DFT results

When Al₂AuCuTe₄ (Pmn2₁) is calculated with r2SCAN + spin-orbit coupling, the valence spin splitting is 0.00 meV, the valence spin splitting coefficient α is 0.06 eV Å, the conduction spin splitting is 0.00 meV and the conduction spin splitting coefficient α is 0.19 eV Å.
When Al₂Ir₂CoMnZr₂ (P4̄m2) is calculated with DFT-r2SCAN, the energy of formation is -0.77 eV per atom.
When Mg2Pd4InSn (R-3m) is calculated with DFT-r2SCAN, the field gradient's asymmetry (Sn) is 0.00.
When Sr₂FeCO₃F₅ (P2₁/c) is calculated with r2SCAN+U, the distance to the next valence band of its spin is 0.00 eV.
When V5NiPd4 (P4/mmm) is calculated with DFT-r2SCAN (remark: metallic, and in good metals electrons carry most of the heat), the bulk over shear modulus is 2.14, the longitudinal sound speed is 5.51 km/s, the transverse sound speed is 2.96 km/s, the mean sound speed is 3.30 km/s, the Debye temperature is 410 K and the minimum lattice thermal conductivity is 1.1 W/(m K).
We ran DFT-r2SCAN on AcScGa2O6 (R-3) and found that its energy above hull is 98 meV/atom, its cohesive energy is 5.90 eV/atom, its density is 6.01 g/cm³ and its formation energy with spin-orbit coupling is -2.868 eV/atom.
When Bi₃Ca₄Sr₂F₂ (I4/mmm) is calculated with r2SCAN+rVV10, the quadrupole coupling size (Ca) is 1.93 MHz, the highest NQR line (Ca) is 0.414 MHz, the field gradient Vzz (F) is -2.59 ×10²¹ V/m² and the field gradient's asymmetry (F) is 0.00.
We ran DFT-r2SCAN on Sc₃SiC₃ (Cmcm) and found that its states at the Fermi level per eV per atom of its element (Sc 3d) is 0.28, its states at the Fermi level per eV per atom of its element (Si 3p) is 0.15 and its states at the Fermi level per eV per atom of its element (C 2p) is 0.20.
When TlSnS₂O₈ (R3̄) is calculated with DFT-r2SCAN, the net moment is 0.00 μB per atom.
When InNi₉Ti₂ (P4/mmm) is calculated with DFT-r2SCAN, the unscreened plasma energy of free electrons is 2.42 eV, the least unscreened plasma energy over polarisations is 2.23 eV, the lowest plasmon is 12.98 eV, the plasmonic quality −ε1/ε2 at 633 nm is 0.30, the sunlight absorbed by an opaque piece is 35 % and the daylight through a 10 nm film is 14 %.
When Ga-1212 GaCu₂EuSr₂O₇ is calculated with DFT-r2SCAN, the electron mass (along b) is 14 m_e and the electron mass (along c) is 14 m_e.
We ran r2SCAN + spin-orbit coupling on TaP₂NCl₁₂ (C2/c) and found that its r2SCAN gap with the coupling is 3.22 eV.
We ran DFT-r2SCAN on Fe₄NbZr (F4̄3m) and found that its nearest neighbours (Fe–Fe) is 2.47 Å, its nearest neighbours (Nb–Fe) is 2.90 Å and its nearest neighbours (Zr–Fe) is 2.90 Å.
When Ir₃VZr₂ (P6₃/mmc) is calculated with DFT-r2SCAN, the mean Bader basin volume (Zr) is 13.5 Å³, the mean Bader basin volume (V) is 10.0 Å³ and the mean Bader basin volume (Ir) is 20.7 Å³.
When W₅SiB₂ (I4/mcm) is calculated with DFT-r2SCAN, the interband ε2 (0.5 eV) is 155, the interband ε2 (0.75 eV) is 83, the interband ε2 (1 eV) is 49, the interband ε2 (1.25 eV) is 39, the interband ε2 (1.5 eV) is 31 and the interband ε2 (2 eV) is 18.
We ran DFT-r2SCAN on Zr3Co2Ir (Cmmm) and found that its site moments (Co) is 1.63 μB and its site moments (Ir) is 0.17 μB.
We ran r2SCAN shifted to the HSE06 gap on Cu₂SiTe₂Se (Cmc2₁) and found that its calculated onset above band gap is 0.28 eV, its onset of direct absorption at 10 per μm is 1.62 eV, its direct absorption at 589 nm is 17 per μm and its efficiency of an ideal solar cell 0.5 μm thick by direct absorption is 24.3 %.
We ran DFT-r2SCAN on gadolinium monosilicide (Pnma) and found that its resistivity times mean free path along worst axis is 76.3 ×10⁻¹⁶ Ω m².
We ran DFT-HSE06 on PtRbH₂Cl₈ (P1̄) and found that its calculated least direct gap is 1.32 eV and its calculated band gap with spin-orbit coupling is 1.21 eV.
When TlHgY (P3̄m1) is calculated with DFT-r2SCAN, the states at Fermi level with spin-orbit coupling is 0.18 per eV per atom.
We ran DFT-r2SCAN on LiMgPdSn-type AlNiCoMn and found that its mean Bader basin volume (Mn) is 10.8 Å³, its mean Bader basin volume (Co) is 15.1 Å³, its mean Bader basin volume (Ni) is 15.4 Å³ and its mean Bader basin volume (Al) is 5.9 Å³.
When Al₂PtNi (P4/mmm) is calculated with DFT-r2SCAN, the interband ε2 (0.5 eV) is 25, the interband ε2 (0.75 eV) is 24, the interband ε2 (1 eV) is 13, the interband ε2 (1.25 eV) is 6.1, the interband ε2 (1.5 eV) is 6.2 and the interband ε2 (2 eV) is 8.0.
We ran r2SCAN+rVV10 on TiCu₂K₂Te₄ (C222) and found that its volume is 28.7 Å³ per atom.
When Ga₂CuIr₄Cr (P4/mmm) is calculated with DFT-r2SCAN, the bulk modulus is 255 GPa.